V2CoSe4 [C2/m] | r²SCAN | electronic density of states near the Fermi level (within about 0.2 eV): 0.622 states/eV per atom
FeMo2, (001) slab, film thickness ~13 Å, {110}-oriented with respect to the parent cubic axes | PBE | electronic density of states near the Fermi level (within about 0.2 eV): 0.890 states/eV per atom | spin polarisation near the Fermi level: 6.70 % | max. atomic spin moment ms: 2.321 Bohr magnetons
FeO(1 0 1) slab [P42/mmc], slab thickness = 7.3 Å | PBEsol (remark: not the ground state) | electronic density of states near the Fermi level (within about 0.2 eV): 0.826 states/eV per atom | spin polarisation near the Fermi level: -77.12 % | max. atomic spin moment ms: 3.178 Bohr magnetons
Pd [Fm-3m], (111) surface, 13.7 Å film | PBE | electronic density of states near the Fermi level (within about 0.2 eV): 2.330 states/eV per atom
PdPtGeSi(0 1 0) slab [Pmc21], slab thickness = 6.1 Å | r²SCAN | electronic density of states near the Fermi level (within about 0.2 eV): 0.393 states/eV per atom
TiMoN2 [P-3m1], (10-10) surface, 4.9 Å film | PBEsol | electronic density of states near the Fermi level (within about 0.2 eV): 0.516 states/eV per atom
NbTaC2 [P-6m2] | PBEsol | electronic density of states near the Fermi level (within about 0.2 eV): 0.422 states/eV per atom | average Fermi velocity: 6.322 10⁵ m/s
CdI2-type FeBr2 [P-3m1], sheet, 3 layers | r2SCAN+rVV10 | electronic density of states near the Fermi level (within about 0.2 eV): 0.811 states/eV per atom | spin polarisation near the Fermi level: -100 % | max. atomic spin moment ms: 3.577 Bohr magnetons